Simulation summary

According to DFT (PBEsol), Ba3V2O8 in R-3m ((0001) in-plane biaxial strain of -1%) has an electron band mass of 1.97 m_e. At the BLYP level, Sr2YScCu4Zn4 in C2/m shows a density of states within about 0.4 eV of the Fermi energy of 0.740 states/eV per atom. According to DFT-LDA, MnFe3N4 in Pc (remark: doubtful: it includes the strain energy of another functional's geometry) has an E − E(I-42m ordering) of -2.252 meV/atom. According to PBEsol+SOC, MoPtAu in Cmmm has a density of states within about 0.2 eV of the Fermi energy of 0.775 states/eV per atom. At the v2-sregTM level, PdNi2Zn in P4/mmm (on the lattice of PdNi2Al) shows a magnetization M of 0.31 Bohr magnetons per atom. According to PET-OMat-S (machine-learned potential), Y3GaSe4S2 in P1 ((001) in-plane biaxial strain of +2.4%) has an atomic volume of 26.0 A^3/atom. At the hybrid DFT (HSE06) level, double perovskite Sr2AlNbO6 shows an atomic volume of 11.7 A^3/atom. According to DFT (PBEsol), Sc2AsS in R-3m has a density of states within about 0.2 eV of the Fermi energy of 0.372 states/eV per atom and a mean Fermi velocity ⟨v_F⟩ of 6.224 10⁵ m/s. At the PET-OMat-S (machine-learned potential) level, MgTiZn in P4/nmm shows an elastic stiffness c44 of 55.57 GPa, a Poisson's ratio (Voigt–Reuss–Hill average) of 0.261, a v_L (polycrystal) of 5.100 km s⁻¹, a S-wave velocity of the polycrystalline material of 2.900 km s⁻¹ and a Debye temperature Θ_D from the average sound velocity of 367.7 K. According to DFT (PBEsol), Fe5CoPd2Ni2 in P4/mmm ((001) in-plane biaxial strain of -2%) has a cell length a of 2.546 angstrom, a c-axis length of 17.95 angstrom, a mass per unit volume of 9.541 g cm⁻³, an average nearest-neighbor distance ⟨d_NN⟩ of 2.494 angstrom, a distance from iron to the closest atom in its first coordination shell of 2.458 angstrom and a distance from Fe to its farthest first-shell neighbor of 2.650 angstrom. At the DFT (r2SCAN) level, perovskite KNiF3 in Pm-3m ((001) in-plane biaxial strain of -0.75%) (remark: doubtful) shows an electron band mass of 2.39 m_e. According to MACE-MPA-0 (machine-learned potential), Nb3Mo13 in Amm2 has a frequency of the lowest Γ-point optical mode (negative values denote imaginary frequencies) of 133.6 cm^-1. According to PET-OMat-S (machine-learned potential), FeNbF6 in Fm-3m has a VRH shear modulus G of 22.88 GPa, an E_Hill of 62.07 GPa, an elastic stiffness c11 of 157.3 GPa, an elastic stiffness c12 of 29.49 GPa, an elastic stiffness c44 of 9.54 GPa and a Poisson's ratio (Voigt–Reuss–Hill average) of 0.356. At the rVV10 level, C10H14FeN4O12 in P-1 (at 2 GPa) shows a frequency of the lowest Γ-point optical mode (negative values denote imaginary frequencies) of 65.66 cm^-1. According to DFT (r2SCAN), CdZn3GeO6 in R3m has an E_form of -1.41 eV per atom. At the PET-OMat-S (machine-learned potential) level, CaFeIrGe2 in F222 (F222 order) shows an E_form of -0.49 eV per atom. According to PET-OMat-S (machine-learned potential), Hf4ZrMn5 in P4/mmm has a VRH shear modulus G of 50.32 GPa, an E_Hill of 134.0 GPa, an elastic stiffness c11 of 222.2 GPa, an elastic stiffness c12 of 88.11 GPa, an elastic stiffness c13 of 87.68 GPa and an elastic stiffness c33 of 221.9 GPa. At the rev-vdW-DF2 level, Tl8Al in I4/mmm (on the lattice of In8Al) shows a calculated band gap of 0.00 eV. At the r2SCAN+D4 level, PF3 in Ama2 ((100) in-plane biaxial strain of +1.5%) shows an electron band mass of 1.90 m_e. At the PET-MAD-S 1.6+D3(BJ) (machine-learned potential) level, Sc3GaAl2N6 in Cm (-1.6% [001] uniaxial strain) shows an E(ε) − E(0) of 2.566 meV/atom and an applied uniaxial stress (σ > 0 for tension) of -4.224 GPa. At the hybrid DFT (HSE06) level, ZrCoGa2 in Cmcm shows an atomic volume of 15.1 A^3/atom. According to rev-vdW-DF2, Cl3F in Cmc21 has a m_h* (harmonic average over directions) of 3.205 m_e. According to DFT (PBEsol), Hf2Ti4NiSb in Pm ((100) in-plane biaxial strain of +0.8%) has an atomic volume of 17.3 A^3/atom. At the hybrid DFT (HSE06) level, Cd3HgSeS3 in Ima2 shows an atomic volume of 26.5 A^3/atom. At the DD-r2SCANH level, Ca3In3Sn2VO14 in P321 shows a calculated smallest valence-to-conduction band gap at the same k-point of 3.728 eV and a 50th-percentile optical transition energy of 9.627 eV. At the DFT (r2SCAN) level, MgCd2Zn6 in C2/m shows a mass per unit volume of 6.950 g cm⁻³, an average nearest-neighbor distance ⟨d_NN⟩ of 2.651 angstrom, a cell length a of 7.499 angstrom, a unit-cell parameter b of 4.976 angstrom, a c-axis length of 8.455 angstrom and a conventional unit-cell parameter β of 103.7 °. At the TM level, Sc5Ag4Al in P4/mmm ((100) plane strained biaxially by +1.5%, remaining dimensions unchanged) shows a calculated band gap of 0.00 eV. According to evGW0@r2SCAN, C8H9NS in P-1 has a calculated smallest valence-to-conduction band gap at the same k-point of 4.778 eV. As measured, HgS (phase not stated) has a density of 7.73 g/cm³. According to DFT (r2SCAN), HgS in Pm-3m has a mass per unit volume of 9.460 g cm⁻³, an average nearest-neighbor distance ⟨d_NN⟩ of 2.982 angstrom, a cell length a of 3.444 angstrom and an average nearest-neighbor distance at the 8-coordinate Hg site of 2.982 angstrom. At the DFT (PBEsol) level, Hf2ScN in P63/mmc (+1.5% biaxial strain in the (10-10) plane) shows an atomic volume of 17.5 A^3/atom. At the DFT (r2SCAN) level, Sc3C2Ge in P63/mmc (-1.5% biaxial strain in the (11-20) plane) shows an atomic volume of 15.3 A^3/atom. At the DFT (PBEsol) level, B2PAs in P3m1 ((0001) plane strained biaxially by +2.4%, remaining dimensions unchanged) shows a calculated band gap of 0.84 eV.